r2SCAN+rVV10 gives SiMe3(NMe2) adsorbed on a free monolayer of WSe2 (0.66 intact molecules per nm²) a net Bader charge on the adsorbate of -0.01 e and a vacuum level shift on adsorption of -0.18 eV.

RPBE//r2SCAN+rVV10 gives the reaction AlCl3(g) → AlCl2* + Cl* (dissociative adsorption) at two neighbouring atoms of a step's edge (bare C and bare C) on 4H-SiC(0001) with bilayer-height steps and H termination away from the reaction site (surface supercell of 2.62 nm²) (remark: r2SCAN+rVV10 missed its lab check on barriers; a higher saddle may lie on the way; a spin crossing wasn't calculated; the saddle covers only a later part of the step) an activation barrier (from the start of the path) of 0.23 eV, a transition-state energy (relative to the separated reactants) of -0.44 eV and a reverse barrier of 0.05 eV.

RPBE//rev-vdW-DF2 predicts that *CH₃CHCH₂ → *CH₃CHCH + *H on the Al/Sc-terminated Al₃Sc(111) facet has an activation barrier from the adsorbed reactant of 0.97 eV and an energy of the transition state relative to the gas-phase reactant of 0.99 eV.

HSE06 predicts that Co on a lattice site in Si (remark: this method missed its lab check on levels) has an emission width at 300 K (hole capture at charge -1) of 0.22 eV.

ωB97M-V//ωB97X-D3(BJ) predicts that the gas-phase dissociation ZrCl3(O2CH)⁻ → ZrCl3 + O2CH⁻ (remark: not checked against measurements) has a dissociation energy at 0 K of 3.32 eV.

RPBE//r2SCAN+rVV10 gives the reaction Br* + H* → HBr(g) (recombinative desorption) at two neighbouring atoms of a step's edge (Ge-Br and Ge-H) on otherwise H-covered Si(001)-2×1 with unrebonded SB steps (4.73 nm² cell) (remark: not checked against measurements; a state with two lone dangling bonds may have a lower, spin-polarized form) a reaction energy (to the adsorbed products, before desorption) of 1.88 eV.

rev-vdW-DF2 predicts that the band of the Hf-O stretch of O bonded to Ge and Hf (mixed with the Ge-O stretch of O bonded to Ge and Hf; one mode per cell) at the reacting site after the step O-H* + HfCl4 → O-HfCl3* + HCl on Ge(100)-(2×1) with coadsorbed OH and H (one pair per dimer, all OH along one edge of the dimer row) (simulation cell of 1.3 nm²) (remark: the product may have lower forms) has a harmonic wavenumber of 761 cm-1.

CCSD(T)//ωB97X-D3(BJ) predicts that electron-impact cracking of TeO₂F gas to TeOF⁺ + O + 2e⁻ (remark: not checked against measurements) has a thermochemical threshold energy at 0 K of 11.76 eV.